Computed values

Zr₂PtGa₂ in P4/mbm, No. 127
functional: r2SCAN
volume: 17.8 Å³ per atom

Ga2SiSe in I-42d
functional: HSE06
volume: 23.4 Å³ per atom

TiVMn2S8 in P-1
functional: r2SCAN+rVV10
volume: 18.3 Å³ per atom

WMoSe2Te2 in C2/m
functional: vdW-DF2
volume: 26.5 Å³ per atom